We ran r²SCAN-L on Zn₂SnSSe₂ in Imm2 and found that its density of states within about 0.2 eV of the Fermi energy is 0.187 states/eV per atom.
When Ta₃WB₃ in R3m (at 12 gigapascals) is calculated with r2SCAN, the density of states within about 0.2 eV of the Fermi energy is 0.381 states/eV per atom.
When MnPtP in P4/nmm is calculated with WC, the density of states within about 0.2 eV of the Fermi energy is 0.602 states/eV per atom, the spin polarization ratio near the Fermi energy is -40.52 %, the largest on-site spin moment is 2.125 μB, the magnetocrystalline anisotropy energy (MAE, easy axis positive) is -0.355 meV per atom, the MAE density (easy axis if positive) is -4.147 MJ/m³ and the orbital magnetic moment μ_L of the most magnetic species is 0.021 μB.
We ran LDA on SrAg₆Si₂ in P4/mmm and found that its density of states within about 0.2 eV of the Fermi energy is 0.290 states/eV per atom.
We ran LDA (VWN) on HfNi2Sb in Fm-3m and found that its density of states within about 0.2 eV of the Fermi energy is 0.348 states/eV per atom and its mean Fermi speed is 6.415 10⁵ m/s.
When InScPt₂Ga₂ in P3̄m1 (at 2.5 gigapascals) is calculated with r2SCAN, the density of states within about 0.2 eV of the Fermi energy is 0.400 states/eV per atom.
When Ta₄Au in I4/m is calculated with MGGAC, the density of states within about 0.2 eV of the Fermi energy is 0.826 states/eV per atom.
When Sc2Fe4SiGeC2 in Amm2 is calculated with r2SCAN (remark: doubtful: the average over energy may be far from the value at the Fermi level itself, and can even change the other way), the density of states within about 0.2 eV of the Fermi energy is 0.789 states/eV per atom.
We ran OFR2 on TiPt₂Si₆ in P3̄m1 (using the TiNi₂Si₆ cell parameters) and found that its density of states within about 0.2 eV of the Fermi energy is 0.395 states/eV per atom.
We ran r²SCAN+D3(BJ)-ATM on SrIn in R-3m (started as R-3m) and found that its density of states within about 0.2 eV of the Fermi energy is 0.221 states/eV per atom and its mean Fermi speed is 2.956 10⁵ m/s.
We ran HISS+SOC on Sc3Pd2Al4 in P-6 and found that its density of states within about 0.2 eV of the Fermi energy is 0.236 states/eV per atom.
We ran LDA on Ge₂TeSe₆ in P3̄1m and found that its density of states within about 0.2 eV of the Fermi energy is 0.175 states/eV per atom.
We ran PBEsol on CdO in P4₂/mmc and found that its density of states within about 0.2 eV of the Fermi energy is 0.128 states/eV per atom.
When Ni2HfGe2 in I4/mmm is calculated with MS2, the density of states within about 0.2 eV of the Fermi energy is 0.530 states/eV per atom.
When MgGa in C2/m is calculated with r2SCAN, the density of states within about 0.2 eV of the Fermi energy is 0.341 states/eV per atom and the mean Fermi speed is 11.29 10⁵ m/s.
We ran r2SCAN on Hf₃In₂ in R3̄m (at 2 gigapascals) and found that its density of states within about 0.2 eV of the Fermi energy is 0.867 states/eV per atom.
We ran WC on TiPdNi₄ in F4̄3m (ε_[001] = -2.4%, uniaxial) and found that its density of states within about 0.2 eV of the Fermi energy is 1.067 states/eV per atom.
We ran r2SCAN on Ti₂HfMoC₄ in C2/m ((001) plane strained biaxially by +1.5%) and found that its density of states within about 0.2 eV of the Fermi energy is 0.324 states/eV per atom, its strain energy E_s is 8.974 meV per atom and its ⟨σ_∥⟩ (tension positive) is 8.709 GPa.
When Ca₂NiGa₃Al₄ in P4̄m2 is calculated with HSE06, the density of states within about 0.2 eV of the Fermi energy is 0.276 states/eV per atom.
We ran vdW-DF on ScHfIrCo in F4̄3m ((110) plane strained biaxially by +2%) and found that its density of states within about 0.2 eV of the Fermi energy is 0.603 states/eV per atom, its mean Fermi speed is 3.680 10⁵ m/s, its spin polarization ratio near the Fermi energy is 8.85 % and its largest on-site spin moment is 0.881 μB.
When Ca₂Ag in I4/mcm is calculated with SCAN, the density of states within about 0.2 eV of the Fermi energy is 0.707 states/eV per atom.
We ran HSE06+D3(BJ) on Sn₃S₃Se₂Te in P3m1 ((0001) plane strained biaxially by +1.6%) (remark: doubtful: the average over energy may be far from the value at the Fermi level itself, and can even change the other way) and found that its density of states within about 0.2 eV of the Fermi energy is 0.072 states/eV per atom.
We ran WC on BaPbAu2As2 in P-3m1 and found that its density of states within about 0.2 eV of the Fermi energy is 0.171 states/eV per atom.
When Sn₂MoSe₂Te₄ in P3m1 is calculated with OFR2, the density of states within about 0.2 eV of the Fermi energy is 0.489 states/eV per atom.
We ran PBEsol on NbCo₄Ti₅ in P4/mmm (at 9 gigapascals) and found that its density of states within about 0.2 eV of the Fermi energy is 1.047 states/eV per atom, its largest on-site spin moment is 0.000 μB and its spin polarization ratio near the Fermi energy is 4.07 %.
When TaPt₂Se₃Te₃ in P3m1 is calculated with rev-vdW-DF2, the density of states within about 0.2 eV of the Fermi energy is 0.467 states/eV per atom.
When Zr2Si in I4/mcm (+2.4% uniaxial strain along [110], other dimensions held) is calculated with r2SCAN, the density of states within about 0.2 eV of the Fermi energy is 0.455 states/eV per atom, the strain energy E_s is 7.934 meV per atom and the uniaxial stress (tension positive) is 5.457 GPa.
When TiZn2Al5 in C2/m (-2% biaxial strain in the (010) plane) is calculated with r2SCAN, the density of states within about 0.2 eV of the Fermi energy is 0.318 states/eV per atom, the strain energy E_s is 8.238 meV per atom and the ⟨σ_∥⟩ (tension positive) is -4.265 GPa.
When TaTcIrIn in P4₂/mmc is calculated with mBEEF, the density of states within about 0.2 eV of the Fermi energy is 0.129 states/eV per atom.
We ran r²SCAN+SOC on Ti₅WRu₄ in P4/mmm (using the V₅WRu₄ cell parameters) and found that its density of states within about 0.2 eV of the Fermi energy is 0.438 states/eV per atom.
When NbPt2Al3 in P4/mmm is calculated with SCAN, the density of states within about 0.2 eV of the Fermi energy is 0.408 states/eV per atom.
We ran HSE06 on SiTe₂ in I4/mcm (at 1.5 gigapascals) and found that its density of states within about 0.2 eV of the Fermi energy is 0.201 states/eV per atom.